At the LAK on r2SCAN geometries level, a Ga atom (bonded to 5 O; to 4 O without the defect; 2.69 Å from the defect) at interstitial H (charge +1; as a hydroxyl; nearest metals Ga at 2.4 Å, Ga at 2.5 Å, Ga at 2.7 Å, Ga at 3.0 Å and Ga at 3.5 Å) in Ga$_{2}$O$_{3}$ (amorphous) (remark: such values missed their lab check; a learned potential made the glass; includes a lasting rearrangement of the glass; the sign means little, as η is near 1) shows a NQCC C_Q for Ga-71 of -14.5 MHz.
At the HSE06 on r2SCAN geometries level, an O atom (bonded to 4 In at 2.13 to 2.30 Å) in amorphous oxide of In and Zn in the atomic ratio 5:1 (pristine, quenched model 5) (remark: such values missed their lab check; a learned potential made the glass) shows a ¹⁷O quadrupolar coupling constant C_Q of -1.55 MHz.
At the LC-ωPBE-D3(BJ)/SMD//B3LYP-D4 level, the reaction of HF with Sn(OH)$_{3}$–OSn(OH)$_{3}$ (model compound for SnO$_{2}$) that cleaves the Sn–O linkage in aqueous solution (6 extra explicit H2O, [etchant] = 1 M, incoming ligand coordinates to the metal first) (remark: this method missed its lab check; the change with temperature is unreliable; the vibrations don't confirm a saddle; the metal has fewer neighbors than in many solids, so may react far more easily than its film; the metal may hold too few waters; ωB97M-V's barriers on metals are below measured ones; forms with a further bridge, which can be much lower, were left out) shows a common logarithm of the transition-state theory (TST) rate per bond per second in 1 molar etchant at 80 °C of 4.6.
According to HSE06, a pair made of gallium-site iron and a nitrogen interstitial (Fe$_{\mathrm{Ga}}$–N$_{\mathrm{i}}$) in wurtzite GaN (P6$_{3}$mc, hexagonal) (charge +2, spin 2, about C1 symmetry, nucleus: Fe with 5 N at 1.93 to 2.04 Å, part of the defect and with the most spin) (remark: may be spin-contaminated) has a Voronoi spin population of the atom of 3.809 electrons, a net s-electron spin within the atom's projector augmented-wave sphere of 0.026 electrons, a local p-channel spin population (PAW-sphere projection) of 0.080 electrons and an atomic d spin population ρ$_{d}$ (PAW sphere) of 3.631 electrons.
According to PBEsol, interfacial diffusion of Ag at the Ir(111)/α-quartz SiO$_{2}$(0001) coincidence interface with O termination (13:4 lattice match, 13.9° rotation, strains of -0.4% and -0.4% in SiO$_{2}$) (remark: the same calculation in r2SCAN missed its lab check; an idealized interface) has an Arrhenius activation energy for diffusion along [-101], including any point-defect formation term of 2.02 eV, an Arrhenius activation energy for diffusion along [1-21], including any point-defect formation term of 2.02 eV, an activation energy difference relative to bulk diffusion, along the easiest direction of -2.39 eV and a Q$_{gb}$,min − Q$_{bulk}$ + E$_{seg}$ of -4.03 eV.
According to r2SCAN, antipolar orthorhombic (Pbca) ZrO$_{2}$ doped with 6.25 cat.% Sr, charge-compensated by oxygen vacancies on 3.12% of the O sites (polar-phase (001) in-plane lattice, ε$_{∥}$ = +2%, this phase in its lowest-energy epitaxial orientation, single quasirandom Zr$_{30}$Sr$_{2}$O$_{62}$ supercell) (remark: not checked against measurements) has a ΔE relative to the polar Pca2_1 film of -23.6 meV per formula unit.
According to r2SCAN+rVV10 on rescaled rev-vdW-DF2 geometries, interstitial chlorine just below the tungsten (110) surface (Cl areal density 1.8 nm⁻², energetically preferred site between 2.15 and 4.3 Å deep) (remark: the same calculation in rev-vdW-DF2 missed its lab check on pure metals; metastable, as a structure with a displaced host atom lies over 1 eV lower) has an E$_{abs}$ of Cl (gas ref. HCl − 0.5 H$_{2}$, exothermic negative) of 8.80 eV.
At the r2SCAN+rVV10 level, a gain peak (mostly the antisymmetric Si-O stretch of O bonded to two Si) in the infrared difference spectrum (after less before, reacting groups only, field normal to the surface, 20 cm-1 line width) of the step O-H* + SiMe3(NEt2) → O-SiMe2(NEt2)* + CH4 on α-cristobalite SiO$_{2}$(101) with a single-silanol density of 4.9 nm⁻² (lateral cell size 1.6 nm²) (remark: not checked against measurements; the product may have lower forms) shows a ΔI$_{IR}$ gained per cell (equal-height single line) of 300 km/mol.
According to PBEsol ΔSCF on r2SCAN+rVV10 geometries, a surface Al atom (bonded to 3 O and H; 0.4 Å above the adsorbate-free surface's top heavy atom) beside intact adsorbed SiH3Cl on pristine α-Al$_{2}$O$_{3}$(0001) (surface coverage 0.73 nm⁻²) (remark: its lab check passed, but had no case like this; partly dissociated, with a bond stretched by over 18%; at best metastable, as a reacted form is lower; a bond of the surface opens) has an E$_{B}$(Al 2p3/2) − E$_{B}$(substrate Al 2p3/2) of 0.44 eV.
At the LDA level, cation-codoped polar orthorhombic Hf$_{0.5}$Zr$_{0.5}$O$_{2}$ containing Ga (3.12% of cation sites) and P (3.12% of cation sites) (fully relaxed, single Hf$_{15}$Zr$_{15}$GaPO$_{64}$ SQS) shows a mean static relative permittivity at constant strain of 23.5, a static dielectric tensor component ε$_{11}$ at fixed strain, with 1 along the long axis a of 20.0, an ε$_{22}$^S (static) of 24.9 and a static relative permittivity ε$_{r}$ along the polar c-axis at constant strain of 25.6.
At the binary-encounter-Bethe (BEB) theory on G0W0 levels//ωB97X-D3(BJ) level, gaseous ZnMeCl (name: chloro(methyl)zinc) (remark: not checked against measurements) shows a Maxwellian electron-impact ionization rate coefficient at T$_{e}$ = 2 eV of 1.9e-16 m³/s, a Maxwellian electron-impact ionization rate coefficient at T$_{e}$ = 3 eV of 1.7e-15 m³/s, a Maxwellian electron-impact ionization rate coefficient at T$_{e}$ = 5 eV of 1.2e-14 m³/s and a Maxwellian electron-impact ionization rate coefficient at T$_{e}$ = 10 eV of 6.5e-14 m³/s.
At the RPBE ΔSCF on r2SCAN+rVV10 geometries level, an O atom (bonded to H and S) of intact adsorbed MeSO3H on bare Co(0001) (coverage 1.19 per nm²) (remark: not checked against measurements; at best metastable, as a reacted form is lower) shows a core-level O 1s binding-energy shift (relative to O bonded to H and S in gaseous MeSO3H, after adding the adsorbate-free surface's work function) of -2.24 eV.